Relaxed structures from a DFT study of MoF6 adsorbed on bare Ni(111)

They can include metastable forms and reference structures, such as a clean host or a free molecule. Learned potentials proposed many of the starting structures, and made any amorphous part.

A slab (F6MoNi64, net moment 39.2 μB), relaxed in rev-vdW-DF2 with the first 32 atoms held:
71
Lattice="9.8913 0 0 -4.9457 8.5661 0 0 0 27.2484" pbc="T T F"
Ni 0 1.428 5.046
Ni 2.472 1.428 5.046
Ni 4.946 1.428 5.046
Ni 7.419 1.428 5.046
Ni -1.236 3.57 5.046
Ni 1.236 3.57 5.046
Ni 3.709 3.57 5.046
Ni 6.182 3.57 5.046
Ni -2.473 5.711 5.046
Ni 0 5.711 5.046
Ni 2.473 5.711 5.046
Ni 4.946 5.711 5.046
Ni -3.709 7.853 5.046
Ni -1.236 7.853 5.046
Ni 1.236 7.853 5.046
Ni 3.709 7.853 5.046
Ni 1.236 0.714 7.065
Ni 3.709 0.714 7.065
Ni 6.182 0.714 7.065
Ni 8.655 0.714 7.065
Ni 0 2.855 7.065
Ni 2.472 2.855 7.065
Ni 4.946 2.855 7.065
Ni 7.419 2.855 7.065
Ni -1.236 4.997 7.065
Ni 1.236 4.997 7.065
Ni 3.709 4.997 7.065
Ni 6.182 4.997 7.065
Ni -2.473 7.138 7.065
Ni 0 7.138 7.065
Ni 2.473 7.138 7.065
Ni 4.946 7.138 7.065
Ni 0.004 0 9.067
Ni 3.712 2.139 9.071
Ni 6.187 2.139 9.071
Ni -1.231 2.151 9.088
Ni 1.239 2.151 9.088
Ni -2.458 4.276 9.088
Ni 0.004 4.28 9.136
Ni 2.465 4.276 9.088
Ni 4.949 4.283 9.067
Ni -3.703 6.42 9.067
Ni -1.223 6.414 9.088
Ni 1.23 6.414 9.088
Ni 3.711 6.421 9.067
Ni -2.472 8.562 9.067
Ni 0.004 8.563 9.071
Ni 2.479 8.562 9.067
Ni 0.004 1.396 11.051
Ni 2.49 1.407 11.059
Ni 4.95 1.425 11.07
Ni 7.41 1.408 11.058
Ni -1.267 3.548 11.144
Ni 1.274 3.547 11.146
Ni 3.735 3.564 11.059
Ni 6.164 3.564 11.058
Ni -2.496 5.724 11.051
Ni 0.003 5.746 11.144
Ni 2.502 5.723 11.051
Ni 4.949 5.712 11.067
Ni -3.709 7.848 11.067
Ni 3.715 7.848 11.068
Ni -1.242 7.869 11.058
Ni 1.248 7.869 11.058
F -1.308 3.524 13.209
F 1.323 3.52 13.207
F 0.005 5.792 13.211
Mo 0.009 4.275 14.449
F 0.005 2.696 15.415
F -1.345 5.058 15.44
F 1.37 5.065 15.424

A slab (F6MoNi64, net moment 39.2 μB), relaxed in vdW-DF2 with the first 32 atoms held:
71
Lattice="10.2343 0 0 -5.1172 8.8632 0 0 0 28.1934" pbc="T T F"
Ni 0 1.478 5.221
Ni 2.558 1.478 5.221
Ni 5.118 1.478 5.221
Ni 7.676 1.478 5.221
Ni -1.279 3.693 5.221
Ni 1.279 3.693 5.221
Ni 3.837 3.693 5.221
Ni 6.397 3.693 5.221
Ni -2.558 5.909 5.221
Ni 0 5.909 5.221
Ni 2.558 5.909 5.221
Ni 5.118 5.909 5.221
Ni -3.837 8.125 5.221
Ni -1.279 8.125 5.221
Ni 1.279 8.125 5.221
Ni 3.837 8.125 5.221
Ni 1.279 0.738 7.31
Ni 3.837 0.738 7.31
Ni 6.397 0.738 7.31
Ni 8.955 0.738 7.31
Ni 0 2.954 7.31
Ni 2.558 2.954 7.31
Ni 5.118 2.954 7.31
Ni 7.676 2.954 7.31
Ni -1.279 5.17 7.31
Ni 1.279 5.17 7.31
Ni 3.837 5.17 7.31
Ni 6.397 5.17 7.31
Ni -2.558 7.386 7.31
Ni 0 7.386 7.31
Ni 2.558 7.386 7.31
Ni 5.118 7.386 7.31
Ni 0 0.003 9.377
Ni -1.276 2.232 9.405
Ni 1.277 2.232 9.405
Ni 3.836 2.216 9.382
Ni 6.398 2.216 9.383
Ni -2.543 4.425 9.406
Ni 2.543 4.425 9.406
Ni 5.117 4.434 9.378
Ni -3.834 6.644 9.378
Ni -1.267 6.637 9.406
Ni 1.266 6.636 9.405
Ni 3.834 6.644 9.378
Ni -2.561 8.861 9.378
Ni 0 8.861 9.383
Ni 2.562 8.861 9.378
Ni 0 4.432 9.464
Ni -0.001 1.438 11.428
Ni 2.574 1.454 11.44
Ni 7.659 1.455 11.44
Ni 3.864 3.691 11.441
Ni 6.368 3.691 11.441
Ni -2.595 5.928 11.431
Ni 2.591 5.927 11.43
Ni 1.29 8.149 11.439
Ni -1.293 8.15 11.439
Ni 5.116 1.478 11.452
Ni -1.324 3.669 11.541
Ni 1.324 3.667 11.544
Ni 5.115 5.913 11.45
Ni -0.002 5.96 11.545
Ni -3.843 8.123 11.45
Ni 3.84 8.123 11.451
F -1.309 3.625 13.639
F 1.313 3.625 13.641
F -0.001 6.02 13.617
Mo 0.001 4.457 14.916
F -1.463 5.221 15.805
F 1.465 5.226 15.8
F 0.001 2.916 16.026
